r²SCAN predicts that interstitial H (charge 0; as H on metal; nearest metals Zn at 1.7 Å, Ga at 2.2 Å, Ga at 2.7 Å, In at 2.9 Å and Zn at 3.2 Å) in InGaZnO$_{4}$ (amorphous, quench rate = 3 K/ps) (remark: not checked against measurements; a learned potential made the glass; this form is never the stable one in HSE06) has an overall ESR hyperfine broadening from In, Ga and H nuclei (standard deviation σ) of 15.5 mT, a root-mean-square width of the entire electron spin resonance spectrum arising from indium, gallium and hydrogen hyperfine interactions (neglecting the nucleus that broadens it most) of 5.8 mT and a spin-density participation ratio normalised to a cell of about 170 atoms of 0.035.